Simulation summary

## interstitial oxygen just below the copper (110) surface, 1.8 O atoms/nm², most stable site 2.15 to 4.3 Å deep
rev-vdW-DF2 results
remark: this method missed its lab check on pure metals
absorption energy (μ_O = E(H<sub>2</sub>O) − E(H<sub>2</sub>), gas-phase references, exothermic negative): 2.41 eV
E<sub>rel</sub> with respect to O_ads: 1.76 eV